DFT results

* Be2SnGeP2As2 [C2]: r²SCAN lattice parameter a 7.635 angstrom, unit cell dimension b 10.87 angstrom, cell parameter along the c axis 5.398 angstrom, mass per unit volume 4.412 g/cm^3, average nearest-neighbor distance 2.269 angstrom, lattice parameter β (conventional cell) 134.9 deg
* Pd2InF8 [C2/m], -1% uniaxial strain along [010]: r²SCAN lattice parameter a 9.066 angstrom, unit cell dimension b 6.792 angstrom, cell parameter along the c axis 4.931 angstrom, mass per unit volume 5.318 g/cm^3, average nearest-neighbor distance 1.969 angstrom, shortest center-to-vertex distance in the In coordination polyhedron 2.064 angstrom
* CaPt3Si [I4mm]: mBEEF atomic volume 17.4 Å3/atom
* B2 CoFe [Pm-3m], (110) biaxial strain, ε = +1.2%: r2SCAN-L magnetic moment per atom 2.30 μ_B/atom [experimental value: unstrained CoFe (Pm-3m): saturation moment per atom 2.4 μB (nearly complete atomic order)]
* 4H-Ag [P63/mmc], +2.4% uniaxial strain along [11-20], other dimensions held: r²SCAN softest optical mode frequency at q = 0 (negative if unstable) 47.28 cm-1
* HfNbCr4 [F-43m], (110) biaxial strain, ε = -1.5%: HSE06 theoretical E_g 0.00 eV
* AlIn3O4 [Amm2]: RPA@r2SCAN enthalpy of formation -1.83 eV atom⁻¹
* Cu5Pb [R32]: SevenNet-0 (machine-learned potential) G_VRH 17.67 GPa, aggregate Young's modulus Y (VRH) 50.17 GPa, C11 120.5 GPa, C12 97.57 GPa, C13 88.27 GPa, C33 150.3 GPa
* Li2GaScO4 [P2/m]: DD-PBE0 theoretical lowest direct bandgap 6.648 eV
* Ga3AlSb3As [Cm]: PBEsol atomic volume 27.1 Å3/atom
* ZnAl2GeN4 [I-42m]: BEEF-vdW (remark: without LO-TO splitting) ω_max(Γ) 702 cm-1
* Hg5Se4Te [R3m]: Stillinger-Weber (force field) softest optical mode frequency at q = 0 (negative if unstable) 24.30 cm-1
* GeH (germanium monohydride) [R-3m]: r2SCAN+D3(BJ) mass per unit volume 3.729 g/cm^3, average nearest-neighbor distance 1.531 angstrom, lattice parameter a 4.025 angstrom, average distance from the Ge site to its first coordination shell 1.531 angstrom
* CaYCuZn [F-43m]: HSEsol theoretical E_g 0.00 eV
* LaYTl2TeS3 [Pm]: r²SCAN average distance from S to its 6 nearest neighbors 3.118 angstrom, average distance from Te to its 6 nearest neighbors 3.253 angstrom
* Sc2GaAlN4 [P4/mmm], external pressure of 5 GPa: r²SCAN atomic volume 10.1 Å3/atom
* Ba2AlTaO6 (barium aluminum tantalate) [Fm-3m], uniaxial strain ∥ [001]: +0.5%: CAM-B3LYP theoretical E_g 8.31 eV
* LiBaTlSb2 [I-4m2]: WC DOS within ~0.2 eV of E_F 0.177 states/eV per atom
* Mg2CdZnS4 [P-42m]: r²SCAN lattice parameter a 5.663 angstrom, cell parameter along the c axis 5.612 angstrom, mass per unit volume 3.272 g/cm^3, average nearest-neighbor distance 2.403 angstrom
* AgPS [Pnma]: HSE06 atomic volume 21.0 Å3/atom
* Sn4SSeTe2 [R-3m], at 6 GPa: r²SCAN theoretical E_g 0.00 eV
* HfCu2 [I4/mmm]: LDA+SOC (remark: doubtful: it includes the strain energy of another functional's geometry) enthalpy of formation -0.12 eV atom⁻¹
* AuB [I4/mmm]: r²SCAN mass per unit volume 11.97 g/cm^3, average nearest-neighbor distance 1.958 angstrom, lattice parameter a 4.184 angstrom, cell parameter along the c axis 6.588 angstrom, average of the 4 shortest interatomic distances from the Au site 2.244 angstrom
* ScNbV4 [F-43m]: PBEsol (remark: doubtful: the average over energy may be far from the value at the Fermi level itself, and can even change the other way) DOS within ~0.2 eV of E_F 2.006 states/eV per atom